1. B$_{3}$CoTa$_{3}$ (#63): r2SCAN meta-GGA volume 11 Å3/atom